With GGA-PBEsol, we obtain for Ca5MgS6 in C2/m, No. 12 a bulk modulus of 64 GPa.